Computed values

amorphous In-Ga-Zn-O (In:Ga:Zn = 3:2:1), In atom (bonded to 5 O; 3.32 Å from the defect) at interstitial H (charge -1; as H on metal; nearest metals Zn at 1.7 Å, Zn at 1.8 Å, Ga at 3.1 Å, Zn at 3.1 Å and Ga at 3.2 Å) by HSE06 on r2SCAN geometries (remark: such values missed their lab check, which had only other elements; a learned potential made the glass; usually not the lowest form at this charge) -> ¹¹⁵In quadrupolar coupling constant C_Q 178 MHz
amorphous GaZnO_x (Ga/Zn = 2/1), O atom (bonded to 1 Ga and 2 Zn at 1.79 to 1.98 Å), pristine, quenched model 7 by HSE06 on r2SCAN geometries (remark: such values missed their lab check; a learned potential made the glass) -> ¹⁷O C_Q -4.60 MHz
TS2 for cleavage of the Si–O bond of the SiO$_2$ model cluster SiF$_3$-OSiH$_3$ by H$_3$PO$_4$ in water, 1 further explicit water, etchant at 1 mol/L, associative path; at this point: Si-O forms by B3LYP-D4/C-PCM -> interatomic distance r(Si-O) for the bond to the departing group 1.703 angstrom, magnitude of the unstable-mode frequency 54 1/cm, r(Si–O, forming) 2.422 angstrom, angle between the forming bond and the leaving-group bond 82 degrees
exchange reaction SiH$_2$I$_2$(g) + BBr$_3$(g) → SiHBrI$_2$(g) + BHBr$_2$(g) by PBE0-D3(BJ)//ωB97X-D3(BJ) (remark: not checked against measurements) -> Δ‡H at 298 K (singlet PES, referenced to separated reactants) 58.4 kJ/mol
bond-cleaving attack of HF, accompanied by HCl, on the Si–N bond of the Si3N4 cluster model Si(NH$_2$)F$_2$-NHSiH$_3$ in water, 3 additional explicit water molecules, 1 M preassociated etchant, associative pathway by ωB97M-V/SMD//B3LYP-D4 (remark: this method missed its lab check; in ωB97M-V/SMD it lies below a neighboring minimum, so is no barrier from that side) -> Gibbs free energy of TS3 (Si-O bond formation) relative to the separated reactants at 25 °C -53.5 kJ/mol
boron nitride (#216), vacancy–Si complex ($\mathrm{Vac_{N}}$–$\mathrm{Si_{B}}$), lowest-energy configuration for each charge state by DD-r2SCAN (remark: not checked against measurements) -> V$_{rel}$ (q = 0) 3.2 Å³, formation energy sensitivity to equibiaxial tensile strain in the (001) plane for the defect with charge 0, ∂E$_{form}$/∂ε -127 meV/%, strain derivative of the defect formation energy for uniaxial stress along [110] (tensile strain positive), charge state 0, minimum over defect orientations -171 meV/%, rate of change of the formation energy with uniaxial-stress tensile strain along [110], q = 0, highest value over orientations 42 meV/%
one Mg atom adsorbed on Si(111) with each topmost Si atom capped by a single H by transition-state theory on r2SCAN+rVV10 (remark: this method missed its lab check on barriers; the prefactor is assumed, and may be tenfold off; only a scale, as the barrier is under 3 kT) -> per-path rate constant for hopping in the lowest-barrier direction at 25 °C 4.4e+12 s⁻¹, per-path rate constant for hopping in the lowest-barrier direction at 100 °C 5.9e+12 s⁻¹, per-path rate constant for hopping in the lowest-barrier direction at 250 °C 8.9e+12 s⁻¹, per-path rate constant for hopping in the lowest-barrier direction at 400 °C 1.2e+13 s⁻¹
wet-etch step in which aqueous F⁻ breaks the Si-O bond of the SiGe cluster model Si(GeH$_3$)$_3$-OH, explicit solvation by 3 further H2O, 1 mol dm⁻³ etchant, by an associative mechanism by ωB97M-V/C-PCM//B3LYP-D4 (remark: this method missed its lab check; the change with temperature is unreliable) -> log10 of the Eyring rate constant per bond (s⁻¹) at 80 °C and 1 M etchant -0.9
an extra Fe atom in hydrogenated amorphous silicon carbonitride (SiCN:H) with 39% H, charge 0, mean over cells by DFT-r2SCAN (remark: the glass is a bond-switching model) -> Bader net charge q$_B$ of Fe at the initial site of the migration path 1.08 e, net spin moment at the initial site of the migration path 4 μ_B, minimum Fe–neighbour separation at the beginning of the migration path 1.73 angstrom, network deformation energy of the glass in the initial configuration of the diffusion hop 4.51 eV
Se-substituted polar orthorhombic Hf$_{0.5}$Zr$_{0.5}$O$_2$ (Pca2_1) with Se on 6.25% of the anion sites, 0 GPa, Hf$_{16}$Zr$_{16}$O$_{60}$Se$_4$ quasirandom supercell, single configuration, single domain, 1-axis on the long axis, 3-axis on the polarization vector as defined from cubic fluorite by DFT-HSE06 (remark: not checked against measurements) -> piezoelectric charge constant d33 0.2 pm/V, piezoelectric charge constant d31 -1.7 pm/V, piezoelectric charge constant d32 -6.9 pm/V, piezoelectric charge constant d15 -6.3 pm/V, piezoelectric charge constant d24 9.7 pm/V, effective piezoelectric coefficient d33,f of a clamped film along c -2.94 pm/V
OH-covered wurtzite ZnO(0001) with 5.6 bridging OH groups per nm², reaction OH* + HCOOH → O2CH* + H2O (surface group's replacement), 1.08 nm² surface cell by r2SCAN+rVV10 (remark: not checked against measurements; no saddle was found; the polar slab has an unscreened field; the product isn't quite the equation's) -> E$_a$ from the start of the path 0.00 eV, overall energy barrier including desorption (largest rise from any state to a later one) 1.17 eV
the gas-phase addition WO2Cl2 + HCOOH → WO(HCOO)(OH)Cl2 by ωB97M-V//ωB97X-D3(BJ) (remark: not checked against measurements; part of the path wasn't followed, so the barrier may be higher) -> singlet TS enthalpy at 298 K with respect to the isolated reactants (step 2 of 2) -34.8 kJ/mol
ZnO (P63mc) with As on 6.25% of the Zn sites (2.6×10²¹ cm⁻³), periodic array of neutral dopants, at the undoped r2SCAN lattice, site symmetry m by DFT-r2SCAN (remark: not checked against measurements) -> c-axis lattice strain upon cell relaxation -0.241 %, lattice strain perpendicular to the c axis upon cell relaxation 0.639 %, doping-induced linear strain coefficient β (ε = βN) 1.31 Å³, computed ΔE$_g$ from dopant-induced strain only -0.005 eV
otherwise clean InP(110) surface, reaction SiH3* → SiH2* + H* (decomposition of an adsorbed fragment; the group's H moves to a surface P atom that is three or more bonds from its site, and its Si atom bonds to a surface In atom that is two bonds from its site) at two bonded surface atoms (In-SiH3 and P-H), 1.47 nm² surface cell by ωB97M-V//r2SCAN+rVV10 (remark: not checked against measurements) -> E$_{rxn}$ 0.76 eV, reaction energy for forming the product at the most favourable site found 0.40 eV
the gas-phase ion-pair formation e⁻ + Zn(NMe2)2 → Zn(NMe2)⁻ + NMe2⁺ (rearranged) + e⁻ by ωB97M-V//ωB97X-D3(BJ) (remark: not checked against measurements) -> thermochemical onset at 0 K 7.30 eV
SiFN(CH3)2 adsorbed on Si/Ti-terminated Ti5Si3(0001) by r2SCAN+rVV10//rev-vdW-DF2 (remark: the same calculation in rev-vdW-DF2 missed its lab check; run without spin, with rev-vdW-DF2's change with spin added; the program warned about an electronic state) -> formation energy relative to CH$_4$(g), NH$_3$(g), SiH$_4$(g), HF(g) and H$_2$(g) -1.73 eV
beta-gallia (#12), vacancy–vacancy complex ($\mathrm{Vac_{O}}$–$\mathrm{Vac_{O}}$), charge +1, spin 1/2, on the O site with 3 Ga at a mean 1.91 Å and the O site with 3 Ga at a mean 1.87 Å, about C1 symmetry, nucleus: Ga with 2 O at 1.90 to 1.92 Å and 1 Ga at 2.56 Å, with the most spin by DFT-HSE06 (remark: this charge is never the stable one; the sign means little, as η is near 1) -> ⁶⁹Ga quadrupolar coupling constant C$_Q$ 42.8 MHz, EFG asymmetry (V$_{xx}$ − V$_{yy}$)/V$_{zz}$ 0.91
hafnium zirconate (#7), H–Ta complex ($\mathrm{H_{i}}$–$\mathrm{Ta_{Hf}}$), total magnetic moment 0 μB for q = +2 and 1 μB for q = +1 by DFT-r2SCAN (remark: one charge is never the lowest (negative U); the pair isn't bound at some charges; the host also self-traps holes; such values missed their lab check) -> FWHM at 0 K of the luminescence from hole capture by a centre of charge +1 0.52 eV
amorphous-phase HfAl$_2$O$_5$, one Kr atom by r2SCAN on r2SCAN+rVV10 geometries (remark: not checked against measurements; a learned potential made the glass; in some cells counted from a lower form of the glass) -> ΔE$_{sol}$ (free gas → lowest-energy site, negative if exothermic, median over 5 cells) 2.12 eV
borosilicate glass with an atomic ratio B:Si = 4:15 (modeled as Si$_{30}$B$_8$O$_{72}$), one H2O molecule by transition-state theory on r2SCAN on r2SCAN+rVV10 geometries (remark: not checked against measurements; the glass is a bond-switching model; may hold only below about 10^5 Pa; uncertain by an order of magnitude or more; a real film may be far more permeable; in some cells what the saddle joins is unconfirmed, or the barrier is only a lower bound for its path, or a lower path may be missing) -> lg P at 25 °C (permeability P in mol/(m·s·Pa), dilute permeant, median over 5 cells) -23.1
bare Al(111), ordered monolayer of the sulfonic acid C6H6O3S (R-SO3H → RSO3* + ½ H2, R = phenyl), 4.15 molecules per nm², 2 per cell by rev-vdW-DF2 (remark: not checked against measurements) -> substrate work function before coating 4.23 eV
baddeleyite (zirconium oxide), N atom occupying an O lattice site ($\mathrm{N_{O}}$), at the O site with 3 Zr neighbors (average distance 2.09 Å), spin moment 0 μB in the +3 charge state and 1 μB in the +2 charge state, with the +2 charge state in a metastable structure by HISS (remark: one charge is never the lowest (negative U); the spin is unsure; a lower electronic state was found; one vibration describes it poorly; such values missed their lab check) -> Huang–Rhys S of the final charge state +3 after a vertical transition at the geometry of charge state +2 28, ħω_eff, charge state q = +3, along the +3/+2 configuration coordinate 78 meV, ħω_eff, charge state q = +2, along the +3/+2 configuration coordinate 35 meV
O2 adsorbed on GaAs(110), with one OH on each top Ga and one H on each top As, coverage 0.74 per nm², intact by RPBE-D3//r2SCAN+rVV10 (remark: not checked against measurements; the surface is metastable, as it has a lower form; a bond of the surface opens) -> E$_{ad}$ (negative values indicate attraction to the surface) -0.16 eV
amorphous InGaO_x (In/Ga = 1/1), O atom (bonded to 2 In and 1 Ga; 3.59 Å from the defect) at an O vacancy (charge +2; the missing O was bonded to 4 In; nearest metals In at 2.1 Å, In at 2.2 Å, In at 2.2 Å, In at 2.2 Å and Ga at 3.4 Å) by LAK on r2SCAN geometries (remark: such values missed their lab check; a learned potential made the glass) -> ¹⁷O C_Q 5.09 MHz